Computed values

Q: What does r2SCAN, with faces that a learned potential relaxed and DFT didn't give for orthorhombic GaZnLi in Pnma?
A: The formation energy of a 5 nm nanoparticle from MLIP-relaxed slabs (no DFT relaxation) is -0.130 eV atom⁻¹.

Task: estimate the HSE06, with faces that a learned potential relaxed and DFT didn't result for YGeSbO6 in P312.
Answer: formation energy of a 5 nm nanoparticle from MLIP-relaxed slabs (no DFT relaxation) -2.084 eV atom⁻¹

Q: What does r2SCAN, with faces that a learned potential relaxed and DFT didn't give for SrCa7Pd2 in Fm-3m?
A: The formation energy of a 5 nm nanoparticle from MLIP-relaxed slabs (no DFT relaxation) is -0.124 eV atom⁻¹.

Q: What does r2SCAN, with faces that a learned potential relaxed and DFT didn't give for tetragonal InRbBr2F2 in P4/mmm?
A: The formation energy of a 5 nm nanoparticle from MLIP-relaxed slabs (no DFT relaxation) is -2.090 eV atom⁻¹.